First-principles data

When Pb3SnSe4 (100) in I4/mmm, no. 139 (9.1-Å-thick slab) is calculated with r2SCAN, the surface energy is 0.24 J m-2. We ran r2SCAN on TaNi2Al (110) in Fm-3m, no. 225 (12.6-Å-thick slab) and found that its surface energy is 2.20 J m-2. We ran PET-OMAD-S+D3(BJ) (machine-learned potential) on Li4SrAs2 (11-20) in R-3m, no. 166 (6.6-Å-thick slab) and found that its surface energy is 1.23 J m-2. We ran PBEsol on ordered PbSnS1.5Se0.5 (110) in P4mm, no. 99 (5.9-Å-thick slab) and found that its surface energy is 0.14 J m-2. We ran MACE-MPA-0 (machine-learned potential) on RhNi2Al3 (101) in P4/mmm, no. 123 (13.8-Å-thick slab) and found that its surface energy is 2.15 J m-2. When Ba2N (10-11) in R-3m, no. 166 (16.8-Å-thick slab) is calculated with SOGGA, the surface energy is 0.31 J m-2. When Co3GaAl2 (110) in P4/mmm, no. 123 (8.0-Å-thick slab) is calculated with MACE-MPA-0 (machine-learned potential), the surface energy is 1.87 J m-2. We ran r2SCAN+rVV10 on the (001) surface of ScNiAl2 in Cmcm (13.3 Å film) and found that its surface energy is 2.25 J m-2. When Ce2Pd2Pb (100) in P4/mbm, no. 127 (7.8-Å-thick slab) is calculated with r2SCAN+SOC (remark: doubtful: it includes the strain energy of another functional's geometry), the surface energy is 1.31 J m-2. We ran PBEsol on HfZr4Ag (110) in P4/mmm, no. 123 (8.8-Å-thick slab) and found that its surface energy is 1.70 J m-2. When RuPtNi2 (110) in P4/mmm, no. 123 (11.2-Å-thick slab) is calculated with LDA (remark: doubtful: it includes the strain energy of another functional's geometry), the surface energy is 2.86 J m-2. When MgGa2 (110) in I4/mmm, no. 139 (4.3-Å-thick slab) is calculated with r2SCAN+SOC, the surface energy is 0.60 J m-2.